First-principles data

With PET-OMat-S (machine-learned potential), we obtain for Ag2PbSnCl6 in R3 a ΔH_f of -1.0 eV/atom. With r²SCAN, we obtain for Cu₂SrGeSi in I4mm, #107 (lattice fixed to that of SrAg₂GeSi) a D(E) averaged from about 0.2 eV below to about 0.2 eV above E_F of 0.353 states/eV per atom, a direction-averaged Drude plasma frequency of 5.355 eV, an ab-plane unscreened plasma frequency of 4.889 eV, a Drude plasma frequency for light polarized along c of 6.182 eV, a direction-averaged ρλ of 14.01 10⁻¹⁶ Ω m² and a basal-plane ρλ of 15.86 10⁻¹⁶ Ω m². Calculations on GaIn₂Ru₆Hf₃ in Immm, #71 with r²SCAN yield a computed band gap of 0.0 eV. Calculations on ZrHf₂Mg in P4mm, #99 with r2SCAN-L yield a D(E) averaged from about 0.2 eV below to about 0.2 eV above E_F of 0.954 states/eV per atom and a mean carrier speed at the Fermi energy of 2.731 10⁵ m/s. With DD-PBE0, we obtain for SrO in P6₃/mmc, #194 a computed band gap of 5.5 eV. Experiment gives SrO (Fm-3m) a band gap of 5.77 eV. With r²SCAN, we obtain for Sc6Ga2C in Fm-3m a bulk elastic modulus of 80 GPa. With r²SCAN, we obtain for NiB in Pnma (remark: doubtful: it includes the strain energy of another functional's geometry) a ΔH_f of -0.2 eV/atom. Experimentally, NiB (orthorhombic, Cmcm) has a formation enthalpy of -46.4 kJ/mol, or -0.24 eV/atom (298 K). Calculations on ZnGeTe₂ in P3m1, #156 with rev-vdW-DF2 yield a C13 of 25.26 GPa, a C33 of 63.91 GPa, a C44 of 20.19 GPa and a Poisson's ratio (Voigt–Reuss–Hill average) of 0.277. With GGA-PBEsol, we obtain for FeEu₂H₆ in Fm-3m, #225 (+0.5% biaxial strain parallel to (001)) a minimum optical phonon frequency ω_min at the Γ point (imaginary modes negative) of 107.8 cm⁻¹. With GGA-PBEsol, we obtain for Ru₂LaP₂ in Fmmm, #69 (remark: doubtful: it relaxed to a cell whose proportions differ from the given one's by over 8%) a D(E) averaged from about 0.4 eV below to about 0.4 eV above E_F of 0.507 states/eV per atom and a frequency of the highest optical mode at Γ in the computed cell of 392.4 cm⁻¹. Calculations on Sn₃AgSr₂ in Cm, #8 with vdW-DF-cx (remark: doubtful: it includes the strain energy of another functional's geometry) yield a ΔH_f of -0.6 eV/atom. With GGA-PBEsol, we obtain for AuAgY₂Ca₂Te₆ in Amm2, #38 (+2% biaxial strain parallel to (001)) an E_strain of 4.998 meV per atom and a mean in-plane stress σ_∥ (positive = tensile) of 1.386 GPa. With HSE, we obtain for Pb2Zn2SSe3 in Pm a computed E_g^dir of 0.982 eV. Calculations on TiS in P63/mmc (-2.4% uniaxial strain along [1-100]) with PET-MAD-S 1.6 (machine-learned potential) yield an E_strain of 4.265 meV per atom and a uniaxial stress (tension positive) of -3.770 GPa. Calculations on TiHf₂O₆ in C2/m, #12 with MS0 yield an average electron effective mass of 1.91 m0. Calculations on TaRu5Si4 in P4/mmm (+1.5% biaxial strain in the (110) plane) with optB88-vdW yield a computed band gap of 0.0 eV.